First-principles data

Within MACE-MPA-0 (machine-learned potential), the point defect V_Sn[0] (14-fold site) in NbCo2Sn (space group Pmma, no. 51) (32-atom supercell, referenced to the pure elements) is found to have a formation energy of 2.3 eV.
The point defect V_Sn[0] (site 1 of 2) in CsKCdSn (space group Amm2, no. 38) (32-atom supercell, referenced to the pure elements) was studied in DFT (PBEsol) (remark: doubtful), where its formation energy equals 1.3 eV.